First-principles data

r2SCAN with HSE06 band edges gives Ti at the Nb position in double perovskite NbTmBa$_2$O$_6$ (at the defect's most favorable μ limit) a defect formation energy at mid-gap of -0.38 eV.
r2SCAN with HSE06 band edges gives Cl at the O position in orthorhombic zinc tantalate (defect on 8d at 0.22, 0.46, 0.57, under the growth conditions where it forms most easily) (remark: further charges may be stable) a defect formation energy at mid-gap of 0.50 eV.
r2SCAN with HSE06 band edges predicts that Co at the W position in Rb$_2$WO$_4$ (rubidium tungstate) (space group C2/m) (at the defect's most favorable μ limit) has a defect formation energy at mid-gap of 1.69 eV.
r2SCAN with HSE06 band edges gives interstitial Hg in Hg2ZnS3 (space group Cmc21) (in the growth that favours it most) (remark: further charges may be stable) a defect formation energy at mid-gap of 0.71 eV.
r2SCAN with HSE06 band edges gives an Al-on-Cd antisite defect in MoAl$_6$Cd$_4$O$_{16}$ (space group I-43m) (at the defect's most favorable μ limit) (remark: further charges may be stable) a defect formation energy at mid-gap of 0.32 eV.
r2SCAN with HSE06 band edges predicts that Fe at the Mg position in beta-magnesium molybdate (space group C2/m) (Wyckoff position 4i (0.2, 0, 0.36), at the chemical potential limit that most favours the defect) has a defect formation energy at mid-gap of -0.12 eV.
r2SCAN+rVV10 with HSE06 band edges predicts that a W-on-Bi antisite defect in WBi$_6$O$_{12}$ (space group R-3) (at the defect's most favorable μ limit) (remark: further charges may be stable) has a defect formation energy at mid-gap of 0.96 eV.
r2SCAN with HSE06 band edges predicts that Si at the vanadium position in scheelite-type scandium vanadate (at the defect's most favorable μ limit) has a defect formation energy at mid-gap of 1.05 eV.
r2SCAN with HSE06 band edges gives Al at the Ge position in LiGeBO$_4$ (space group I-4) (at the defect's most favorable μ limit) (remark: further charges may be stable) a defect formation energy at mid-gap of 0.57 eV.
r2SCAN with HSE06 band edges gives S at the N position in Ba$_2$NH (barium nitride hydride) (space group R-3m) (at the defect's most favorable μ limit) (remark: further charges may be stable) a defect formation energy at mid-gap of -0.05 eV.
r2SCAN with HSE06 band edges gives a N-on-O antisite defect in baddeleyite-type niobium oxynitride (space group P2$_1$/c) (at the chemical potentials of the host's decomposition phases) a defect formation energy at mid-gap of 1.85 eV.
r2SCAN with HSE06 band edges gives Ba on K's site in K6Si2O7 (space group P21/c) (site 4e at 0.29 0.53 0.05, in the growth that favours it most) (remark: further charges may be stable) a defect formation energy at mid-gap of -0.61 eV.
r2SCAN with HSE06 band edges predicts that Al at the Mg position in Mg$_2$SiO$_4$ (magnesium orthosilicate) (space group Cmc2$_1$) (Wyckoff position 4a at (0, 0.36, 0.17), chemical potentials most favourable to the defect) (remark: further charges may be stable) has a defect formation energy at mid-gap of -0.13 eV.
r2SCAN with HSE06 band edges gives interstitial O in CuNbO3 (space group P21/c) (in the growth that favours it most) (remark: further charges may be stable) a defect formation energy at mid-gap of 1.99 eV.
r2SCAN with HSE06 band edges predicts that Mn on Ga's site in Ag2Ga2Se3S (space group C2) (in the growth that favours it most) (remark: further charges may be stable) has a defect formation energy at mid-gap of 0.38 eV.
r2SCAN with HSE06 band edges predicts that Tb at the Ba position in 1:2 ordered perovskite barium magnesium niobate (Wyckoff position 1a at (0, 0, 0), chemical potentials most favourable to the defect) (remark: further charges may be stable) has a defect formation energy at mid-gap of -0.26 eV.
r2SCAN with HSE06 band edges gives La at the Ba position in MgBaO$_2$ (space group P4/nmm) (at the defect's most favorable μ limit) (remark: further charges may be stable) a defect formation energy at mid-gap of -0.94 eV.
r2SCAN with HSE06 band edges predicts that As at the Te position in Ba$_3$Te$_2$O$_9$ (space group P6$_3$/mmc) (at the defect's most favorable μ limit) (remark: further charges may be stable) has a defect formation energy at mid-gap of 1.83 eV.
r2SCAN with HSE06 band edges gives Cl at the O position in calcium ferrite-type strontium scandate (4c site at fractional coordinates (0.29, 0.25, 0.84), growth optimized for forming this defect) (remark: further charges may be stable) a defect formation energy at mid-gap of 0.70 eV.
r2SCAN with HSE06 band edges predicts that a Pt-on-Pd antisite defect in Pt$_2$PdMgO$_6$ (space group Cmmm) (at the chemical potentials of the host's decomposition phases) (remark: further charges may be stable) has a defect formation energy at mid-gap of 0.01 eV.
r2SCAN with HSE06 band edges gives Mo at the vanadium position in VZn$_2$N$_3$ (space group Cmc2$_1$) (at the chemical potentials of the host's decomposition phases) (remark: further charges may be stable) a defect formation energy at mid-gap of -0.11 eV.
r2SCAN with HSE06 band edges gives O at the N position in cubic hafnium(IV) nitride (at the chemical potentials of the host's decomposition phases) (remark: further charges may be stable) a defect formation energy at mid-gap of 0.96 eV.
r2SCAN+rVV10 with HSE06 band edges predicts that Sb at the Mo position in 2H-molybdenum disulphide (space group P6$_3$/mmc) (at the defect's most favorable μ limit) (remark: further charges may be stable) has a defect formation energy at mid-gap of 3.17 eV.
r2SCAN with HSE06 band edges gives a Sr interstitial in Bi$_2$Sr$_2$O$_7$ (space group Imma) (at the chemical potentials of the host's decomposition phases) (remark: further charges may be stable) a defect formation energy at mid-gap of 1.36 eV.